As measured, VBO3 (R-3c) has a Curie temperature of 32.5 K (calcite type). When calcite-type VBO3 (transition: Curie) is calculated with HSE06 fit to orders, Monte Carlo, the Curie temperature by the fit to orders in HSE06 is 27 K.